Calculated properties

formula & space group & case & theory & result \\
\hline
Ti2WVO8 & Cm & - & GGA-PBEsol & magnetic moment 0.19 μB/atom \\
(1 1 0)-oriented InAl₂N₃ surface & Cmc2₁ & 14.7 Å film & SevenNet-l3i5 (machine-learned potential) & surface energy 1.67 J/m2 \\